Computed values

amorphous (In2O3)0.527(ZnO)0.321(WO3)0.153; r2SCAN+rVV10 (remark: a learned potential made the glass); density 6.691 g/cm³; Young's modulus 88.800 GPa; mean coordination of the cations 5.311; mean bond length 2.099 Å; formation energy -1.805 eV/atom